Simulation summary

| Crystal | Space group | Functional | DOS within ~0.2 eV of EF [states/eV per atom] |
|---|---|---|---|
| CsVTe3 | C2221 | r²SCAN+SOC | 0.272 |